First-principles data

An O atom (neighbours Ga at 1.82 Å (which has 4 O), Zn at 1.87 Å (4 O), Ga at 1.88 Å (3 O); 3.06 Å from the defect) at an O vacancy (charge 0; the missing O was bonded to 3 Ga; nearest metals Ga at 1.4 Å, Ga at 1.7 Å, Ga at 1.9 Å, Zn at 3.5 Å and Zn at 3.5 Å) in amorphous In-Ga-Zn oxide (In:Ga:Zn = 1:3:2) (1 eV broadening, energy scale calibrated to ZnO's measured peak) was studied in r2SCAN with a full core hole (remark: such values missed their lab check; a learned potential made the glass), where its O K-edge absorption onset at a cross section of 0.25 Mb equals 532.61 eV, its O K-edge XAS centroid (528–548 eV) equals 538.89 eV, its O K-edge NEXAFS peak position (1st of 3) equals 535.1 eV, its O K-edge XAS peak position (peak 2 of 3) equals 537.3 eV and its O K-edge photoabsorption peak location (no. 3 of 3) equals 541.6 eV.
Within LAK with a full core hole on r2SCAN geometries, an O atom (neighbours Ga at 1.82 Å (which has 4 O), Zn at 1.89 Å (3 O), In at 2.23 Å (6 O); 2.67 Å from the defect) at an O vacancy (charge 0; the missing O was bonded to 1 Ga and 2 Zn; nearest metals Zn at 1.5 Å, Ga at 1.7 Å, Zn at 1.9 Å, Zn at 3.2 Å and Zn at 3.5 Å) in a-InGaZnO4 (cooling rate 3 K/ps) (1 eV broadening, energy scale calibrated to ZnO's measured peak) (remark: such values missed their lab check; a learned potential made the glass) is found to have an O K-edge absorption onset at a cross section of 0.25 Mb of 531.73 eV, an O K-edge XAS centroid (528–548 eV) of 538.63 eV, an O K-edge NEXAFS peak position (1st of 4) of 534.0 eV, an O K-edge XAS peak position (peak 2 of 4) of 538.0 eV, an O K-edge photoabsorption peak location (no. 3 of 4) of 541.3 eV and a location of the 4th of 4 maxima in the O K-edge absorption cross-section of 546.9 eV.
The O atom (of those within 4 Å) whose 1s level changes most at an O vacancy (charge 0) in non-crystalline In-Ga oxide of metal composition In:Ga = 1:1 was studied in LAK with a full core hole on r2SCAN geometries (remark: such values missed their lab check; a learned potential made the glass; some sites may ionize in a larger cell; some sites aren't minima in HSE06; some sites include a lasting rearrangement of the glass), where its mean O K-edge absorption onset over 16 sites (cross-section threshold 0.25 Mb, 1 eV broadening, calibrated to the measured ZnO peak) equals 531.62 eV, its minimum O K-edge absorption onset over 16 sites (cross-section threshold 0.25 Mb, 1 eV broadening, calibrated to the measured ZnO peak) equals 530.89 eV, its 16-site maximum of the O K-shell photoabsorption threshold Eth (0.25 Mb crossing, 1 eV smearing, calibrated to the experimental ZnO peak position) equals 533.08 eV, its 1σ scatter of the O K-edge XAS onset over 16 sites equals 0.65 eV, its spectral center of mass of the oxygen K-edge XAS within 528–548 eV, after 1 eV broadening and alignment to the measured ZnO peak, mean over 16 sites equals 538.46 eV and its O K-edge XANES centroid energy (min. of 16 sites, range 528–548 eV, broadening 1 eV, calibrated to the expt. ZnO peak) equals 537.92 eV.
An O atom (neighbours In at 2.11 Å (which has 5 O), In at 2.18 Å (5 O), In at 2.28 Å (5 O), In at 2.46 Å (6 O)) in non-crystalline In-Zn oxide of metal composition In:Zn = 1:1 (defect-free, quenched sample 3, 1 eV broadening, energy scale calibrated to ZnO's measured peak) was studied in r2SCAN with a full core hole (remark: such values missed their lab check; a learned potential made the glass), where its O K-edge absorption onset at a cross section of 0.25 Mb equals 531.51 eV, its O K-edge XAS centroid (528–548 eV) equals 537.64 eV, its O K-edge NEXAFS peak position (1st of 3) equals 533.3 eV, its O K-edge XAS peak position (peak 2 of 3) equals 535.4 eV and its O K-edge photoabsorption peak location (no. 3 of 3) equals 544.9 eV.
Within r2SCAN with half a core hole, an O atom (neighbours In at 2.08 Å (which has 5 O), In at 2.15 Å (5 O), In at 2.22 Å (5 O)) in amorphous form of In2O3 (defect-free, quenched sample 3, 1 eV broadening, energy scale calibrated to ZnO's measured peak) (remark: such values missed their lab check; a learned potential made the glass) is found to have an O K-edge absorption onset at a cross section of 0.25 Mb of 530.91 eV, an O K-edge XAS centroid (528–548 eV) of 538.08 eV, an O K-edge NEXAFS peak position (1st of 3) of 532.9 eV, an O K-edge XAS peak position (peak 2 of 3) of 536.6 eV and an O K-edge photoabsorption peak location (no. 3 of 3) of 542.5 eV.
An O atom (neighbours Zn at 1.96 Å (which has 4 O), In at 2.07 Å (5 O), In at 2.08 Å (5 O)) in amorphous multicomponent oxide with In, Ga and Zn cations in a mole ratio of 1:1:4 (defect-free, quenched sample 4, 1 eV broadening, energy scale calibrated to ZnO's measured peak) was studied in LAK with a full core hole on r2SCAN geometries (remark: such values missed their lab check; a learned potential made the glass), where its O K-edge absorption onset at a cross section of 0.25 Mb equals 531.20 eV, its O K-edge XAS centroid (528–548 eV) equals 538.01 eV, its O K-edge NEXAFS peak position (1st of 4) equals 532.6 eV, its O K-edge XAS peak position (peak 2 of 4) equals 534.8 eV, its O K-edge photoabsorption peak location (no. 3 of 4) equals 539.5 eV and its location of the 4th of 4 maxima in the O K-edge absorption cross-section equals 544.2 eV.
An O atom (of a hydroxyl; neighbours In at 2.09 Å (which has 6 O), In at 2.15 Å (6 O); H at 1.002 Å; 1.0 Å from the defect) at interstitial H (charge +1; as a hydroxyl; nearest metals In at 2.5 Å, In at 2.5 Å, In at 3.0 Å, In at 3.0 Å and In at 3.0 Å) in amorphous multicomponent oxide with In, Ga and Zn cations in a mole ratio of 5:1:3 (1 eV broadening, energy scale calibrated to ZnO's measured peak) was studied in LAK with a full core hole on r2SCAN geometries (remark: such values missed their lab check; a learned potential made the glass), where its O K-edge absorption onset at a cross section of 0.25 Mb equals 532.96 eV, its O K-edge XAS centroid (528–548 eV) equals 539.22 eV, its O K-edge NEXAFS peak position (1st of 3) equals 535.2 eV, its O K-edge XAS peak position (peak 2 of 3) equals 537.5 eV and its O K-edge photoabsorption peak location (no. 3 of 3) equals 539.7 eV.
An O atom (neighbours Ga at 1.81 Å (which has 3 O), Ga at 1.89 Å (4 O), Ga at 1.97 Å (6 O); 2.83 Å from the defect) at an O vacancy (charge 0; the missing O was bonded to 3 Ga; nearest metals Ga at 1.3 Å, Ga at 1.8 Å, Ga at 1.9 Å, Ga at 3.2 Å and Ga at 3.4 Å) in amorphous form of Ga2O3 (1 eV broadening, energy scale calibrated to ZnO's measured peak) was studied in LAK with a full core hole on r2SCAN geometries (remark: such values missed their lab check; a learned potential made the glass; includes a lasting rearrangement of the glass), where its O K-edge absorption onset at a cross section of 0.25 Mb equals 532.87 eV, its O K-edge XAS centroid (528–548 eV) equals 539.13 eV, its O K-edge NEXAFS peak position (1st of 4) equals 534.6 eV, its O K-edge XAS peak position (peak 2 of 4) equals 537.0 eV, its O K-edge photoabsorption peak location (no. 3 of 4) equals 541.3 eV and its location of the 4th of 4 maxima in the O K-edge absorption cross-section equals 542.8 eV.
Within LAK with a full core hole on r2SCAN geometries, a random O atom in amorphous multicomponent oxide with In, Ga and Zn cations in a mole ratio of 2:1:2 (defect-free) (remark: such values missed their lab check; a learned potential made the glass) is found to have a mean O K-edge absorption onset over 32 sites (cross-section threshold 0.25 Mb, 1 eV broadening, calibrated to the measured ZnO peak) of 531.90 eV, a minimum O K-edge absorption onset over 32 sites (cross-section threshold 0.25 Mb, 1 eV broadening, calibrated to the measured ZnO peak) of 530.90 eV, a 32-site maximum of the O K-shell photoabsorption threshold Eth (0.25 Mb crossing, 1 eV smearing, calibrated to the experimental ZnO peak position) of 532.96 eV, a 1σ scatter of the O K-edge XAS onset over 32 sites of 0.51 eV, a mean O K-edge onset energy of the 4 sites coordinated by 2 Ga and 1 Zn (at a cross section of 0.25 Mb, 1 eV broadening, aligned to the experimental ZnO peak) of 532.53 eV and a mean O K-edge onset energy of the 3 sites coordinated by 1 Ga and 3 Zn (at a cross section of 0.25 Mb, 1 eV broadening, aligned to the experimental ZnO peak) of 532.65 eV.
An O atom (neighbours Zn at 1.93 Å (which has 4 O), In at 2.08 Å (5 O), In at 2.19 Å (6 O)) in amorphous multicomponent oxide with In, Ga and Zn cations in a mole ratio of 5:1:6 (defect-free, quenched sample 3, 1 eV broadening, energy scale calibrated to ZnO's measured peak) was studied in r2SCAN with half a core hole (remark: such values missed their lab check; a learned potential made the glass), where its O K-edge absorption onset at a cross section of 0.25 Mb equals 530.52 eV, its O K-edge XAS centroid (528–548 eV) equals 538.38 eV, its O K-edge NEXAFS peak position (1st of 3) equals 532.3 eV, its O K-edge XAS peak position (peak 2 of 3) equals 537.4 eV and its O K-edge photoabsorption peak location (no. 3 of 3) equals 547.0 eV.
The O atom (of those within 4 Å) whose 1s level changes most at an O vacancy (charge 0) in amorphous In-Ga-Zn oxide (In:Ga:Zn = 4:2:3) was studied in r2SCAN with half a core hole (remark: such values missed their lab check; a learned potential made the glass; some sites may ionize in a larger cell; some sites include a lasting rearrangement of the glass), where its mean O K-edge absorption onset over 15 sites (cross-section threshold 0.25 Mb, 1 eV broadening, calibrated to the measured ZnO peak) equals 531.18 eV, its minimum O K-edge absorption onset over 15 sites (cross-section threshold 0.25 Mb, 1 eV broadening, calibrated to the measured ZnO peak) equals 530.58 eV, its 15-site maximum of the O K-shell photoabsorption threshold Eth (0.25 Mb crossing, 1 eV smearing, calibrated to the experimental ZnO peak position) equals 531.92 eV, its 1σ scatter of the O K-edge XAS onset over 15 sites equals 0.42 eV, its spectral center of mass of the oxygen K-edge XAS within 528–548 eV, after 1 eV broadening and alignment to the measured ZnO peak, mean over 15 sites equals 538.55 eV and its O K-edge XANES centroid energy (min. of 15 sites, range 528–548 eV, broadening 1 eV, calibrated to the expt. ZnO peak) equals 538.02 eV.
Within LAK with a full core hole on r2SCAN geometries, an O atom (neighbours Zn at 1.97 Å (which has 5 O), In at 2.10 Å (5 O), In at 2.21 Å (5 O), In at 2.48 Å (5 O)) in amorphous multicomponent oxide with In, Ga and Zn cations in a mole ratio of 2:1:1 (defect-free, quenched sample 4, 1 eV broadening, energy scale calibrated to ZnO's measured peak) (remark: such values missed their lab check; a learned potential made the glass) is found to have an O K-edge absorption onset at a cross section of 0.25 Mb of 531.08 eV, an O K-edge XAS centroid (528–548 eV) of 538.53 eV, an O K-edge NEXAFS peak position (1st of 4) of 532.4 eV, an O K-edge XAS peak position (peak 2 of 4) of 535.6 eV, an O K-edge photoabsorption peak location (no. 3 of 4) of 540.4 eV and a location of the 4th of 4 maxima in the O K-edge absorption cross-section of 543.7 eV.